HgMgO2 in R-3m, rhombohedral (at 8 GPa) was studied in HSEsol, where its volume per atom equals 12.2 Å³ per atom.